First-principles data

[DFT-PBEsol] Al3As2Bi (space group I-4m2): calculated Eg = 0.55 eV
[PET-OMat-S (machine-learned potential)] GaInNAs (space group P3m1): min. optical phonon freq. at Γ (imag. as negative) = 63.81 cm-1
[revTPSS] MgCa2P2O8 (space group R-3m): enthalpy of formation = -2.73 eV/atom
[DFT-PBEsol] NaNbO3 (space group R3c), (11-20) surface, 8.2 Å film: electron affinity (EA) = 4.30 eV
[DFT-PBEsol] Al2AsP (space group P4/mmm): energy relative to the composition-weighted average of AlAs and AlP in their Fm-3m forms = 19.22 meV/atom
[DFT-PBEsol] Zn3SSe2 (space group Cmc21), (100) surface, 5.9 Å film: E_surf = 0.42 J/m²
[PBE+U+D3(BJ)] Cu4OS (space group P-43m): calculated minimum vertical band gap = 1.602 eV
[optB88-vdW] Ga3AsSb2 (space group P3m1), neutral As antisite on the Ga site (As_Ga) (next to 3 As and 1 Sb), 24 atoms/cell: average DOS within approximately ±0.4 eV of the Fermi level = 0.095 states/eV per atom